DFT results

Cu2GeTe2Se in Cc; r²SCAN; mass density: 5.90 g/cm3; energy relative to competing phases: 38 meV per atom; crystal binding energy relative to isolated atoms: 3.27 eV/atom